First-principles data

| Formula | Case | Theory | Remark | Gibbs free energy of association of the separated reactants into the reactant complex at 25 °C [kJ/mol] | Activation free energy from the separated reactants to the first transition state (Zr–F bond formation) at 25 °C [kJ/mol] | ΔG(INT) relative to isolated reactants (bond unbroken, new metal-bound group other than H₂O, T = 25 °C) [kJ/mol] | ΔG_TS2 relative to the free reactants (Zr-N breaking, T = 25 °C) [kJ/mol] | G_rel of the product complex (25 °C, reference: infinitely separated reactants) [kJ/mol] |
|---|---|---|---|---|---|---|---|---|
| cleavage of the Zr-N bond by aqueous F⁻ in the ZrF3-NHZr(OH)3 cluster model of an oxidized Zr nitride surface | 3 added explicit waters, c(etchant) = 1 mol/L, via initial addition of the new group to the metal | r²SCAN-D4/SMD//B3LYP-D4 | this method missed its lab check; includes the metal's uptake of water; the metal may hold too few waters; forms with a further bridge, which can be much lower, were left out | -143.9 | -126.4 | -198.1 | -123.8 | -223.2 |